First-principles data

We ran vdW-DF-C09 on substitutional lithium in gray antimony (Sb) (1-in-32 replacement) (remark: doubtful: it includes the strain energy of another functional's geometry) and found that its ΔE_sub is 0.14 eV.
When cobalt substituting for copper in HfCuScSe₄ (space group Imma, orthorhombic) (1-in-4 replacement) is calculated with PBEsol, the ΔE_sub is 1.07 eV.
When Mn substituting for V in VW2 (space group I4/mmm) (1 in 9) is calculated with HSE06, the ΔE_sub is 2.08 eV.
When Br substituting for Cl in Cs2CdSnCl6 (space group Fm-3m) (1 in 18) is calculated with LDA (remark: doubtful: it includes the strain energy of another functional's geometry), the ΔE_sub is 0.22 eV.
When nitrogen substituting for sulfur (site 3 of 3) in Ca₆S₅ (space group C2/m, monoclinic) (1-in-15 replacement) is calculated with LDA (remark: doubtful: it includes the strain energy of another functional's geometry), the ΔE_sub is 2.00 eV.
We ran PBEsol on Au substituting for Ag in LiAgGa2S4 (space group I-4) (1 in 4) and found that its ΔE_sub is 0.54 eV.
When chlorine substituting for fluorine (site 3 of 3) in CuCs₃F₆ (space group P1̄, triclinic) (1-in-18 replacement) is calculated with r2SCAN (remark: doubtful: it includes the strain energy of another functional's geometry), the ΔE_sub is 1.83 eV.
We ran LDA on zirconium substituting for vanadium in AlFe₄VSi₂ (space group R3̄m, rhombohedral) (1-in-4 replacement) (remark: doubtful: it includes the strain energy of another functional's geometry) and found that its ΔE_sub is 1.04 eV.